Calculated properties

Lu$_4$Zr$_3$O$_{12}$ (space group P-1); r2SCAN meta-GGA; electron density-of-states effective mass: 8.7 m_e; N$_C$ (300 K): 6.5e+20 per cm³; energy distance from the lowest conduction band to the next: 0.05 eV; effective mass of holes: 12 m_e; valence band DOS mass: 11 m_e; VB effective density of states at 300 K: 9.2e+20 per cm³
K$_3$SmGa$_3$B$_{12}$S$_{12}$I (space group P6$_3$22); r2SCAN meta-GGA; electron density-of-states effective mass: 1.5 m_e; N$_C$ (300 K): 4.6e+19 per cm³; energy distance from the lowest conduction band to the next: 0.02 eV; effective mass of holes: 3.5 m_e; valence band DOS mass: 2.6 m_e; VB effective density of states at 300 K: 1.1e+20 per cm³
Na$_3$Ba$_3$SbAs$_2$ (space group P-62m); r2SCAN+rVV10; electron density-of-states effective mass: 0.49 m_e; N$_C$ (300 K): 8.5e+18 per cm³; energy distance from the lowest conduction band to the next: 0.40 eV; effective mass of holes: 0.41 m_e; valence band DOS mass: 0.49 m_e; VB effective density of states at 300 K: 8.7e+18 per cm³
La$_2$AgCuO$_2$Se$_2$ (space group P-4m2); r2SCAN meta-GGA; electron density-of-states effective mass: 0.32 m_e; N$_C$ (300 K): 4.5e+18 per cm³; energy distance from the lowest conduction band to the next: 0.57 eV; effective mass of holes: 0.83 m_e; valence band DOS mass: 1.8 m_e; VB effective density of states at 300 K: 6.2e+19 per cm³
Cs$_4$BeH$_6$ (space group Cm); r2SCAN+rVV10; electron density-of-states effective mass: 3.2 m_e; N$_C$ (300 K): 1.5e+20 per cm³; energy distance from the lowest conduction band to the next: 0.37 eV; effective mass of holes: 5.0 m_e; valence band DOS mass: 8.5 m_e; VB effective density of states at 300 K: 6.2e+20 per cm³
Tl$_2$OsCl$_2$F$_4$ (space group C2/m); r2SCAN meta-GGA; electron density-of-states effective mass: 14 m_e; N$_C$ (300 K): 1.3e+21 per cm³; energy offset of the next same-spin conduction band: 0.00 eV; effective mass of holes: 48 m_e; valence band DOS mass: 13 m_e; VB effective density of states at 300 K: 1.2e+21 per cm³
rock-salt SrO (space group Fm-3m); r2SCAN meta-GGA; electron density-of-states effective mass: 1.2 m_e; N$_C$ (300 K): 3.3e+19 per cm³; energy distance from the lowest conduction band to the next: 4.39 eV; effective mass of holes: 1.4 m_e; valence band DOS mass: 4.8 m_e; VB effective density of states at 300 K: 2.7e+20 per cm³
ErYO$_2$Br$_2$ (space group P4mm); r2SCAN+rVV10; electron density-of-states effective mass: 0.61 m_e; N$_C$ (300 K): 1.2e+19 per cm³; energy distance from the lowest conduction band to the next: 0.36 eV; effective mass of holes: 1.6 m_e; valence band DOS mass: 1.8 m_e; VB effective density of states at 300 K: 5.8e+19 per cm³
rock-salt RbCl; r2SCAN+rVV10; electron density-of-states effective mass: 0.43 m_e; N$_C$ (300 K): 7e+18 per cm³; energy distance from the lowest conduction band to the next: 2.81 eV; effective mass of holes: 3.5 m_e; valence band DOS mass: 9.7 m_e; VB effective density of states at 300 K: 7.5e+20 per cm³
SrEuH$_2$Br$_2$ (space group P4mm); r2SCAN meta-GGA; electron density-of-states effective mass: 0.39 m_e; N$_C$ (300 K): 6.1e+18 per cm³; energy offset of the next same-spin conduction band: 0.76 eV; opposite-spin CB edge relative to the overall CB minimum: 0.20 eV; valence band DOS mass: 31 m_e; VB effective density of states at 300 K: 4.4e+21 per cm³
MgGa2Te4 (space group P-42m); r2SCAN+rVV10; electron density-of-states effective mass: 0.21 m_e; N$_C$ (300 K): 2.4e+18 per cm³; energy distance from the lowest conduction band to the next: 0.00 eV; effective mass of holes: 0.72 m_e; valence band DOS mass: 3.0 m_e; VB effective density of states at 300 K: 1.3e+20 per cm³
NaAl(CN2)2 (space group Pbcn); r2SCAN meta-GGA; electron density-of-states effective mass: 1.1 m_e; N$_C$ (300 K): 2.9e+19 per cm³; energy distance from the lowest conduction band to the next: 0.43 eV; effective mass of holes: 2.9 m_e; valence band DOS mass: 6.8 m_e; VB effective density of states at 300 K: 4.4e+20 per cm³
CaBi$_2$Se$_4$ (space group Cmcm); r2SCAN+rVV10; electron density-of-states effective mass: 0.27 m_e; N$_C$ (300 K): 3.5e+18 per cm³; energy distance from the lowest conduction band to the next: 0.08 eV; effective mass of holes: 0.58 m_e; valence band DOS mass: 1.1 m_e; VB effective density of states at 300 K: 3e+19 per cm³
YMg2Ti3S8 (space group R-3m); r2SCAN meta-GGA; electron density-of-states effective mass: 2.8 m_e; N$_C$ (300 K): 1.2e+20 per cm³; energy offset of the next same-spin conduction band: 0.00 eV; effective mass of holes: 4.0 m_e; valence band DOS mass: 8.0 m_e; VB effective density of states at 300 K: 5.6e+20 per cm³
Cs4Pb3F10 (space group I4/mmm); r2SCAN meta-GGA; electron density-of-states effective mass: 0.98 m_e; N$_C$ (300 K): 2.4e+19 per cm³; energy distance from the lowest conduction band to the next: 0.00 eV; effective mass of holes: 0.60 m_e; valence band DOS mass: 0.99 m_e; VB effective density of states at 300 K: 2.5e+19 per cm³
CdGa2Se2S2 (space group C2); r2SCAN+rVV10; electron density-of-states effective mass: 0.21 m_e; N$_C$ (300 K): 2.3e+18 per cm³; energy distance from the lowest conduction band to the next: 1.15 eV; effective mass of holes: 0.88 m_e; valence band DOS mass: 0.96 m_e; VB effective density of states at 300 K: 2.4e+19 per cm³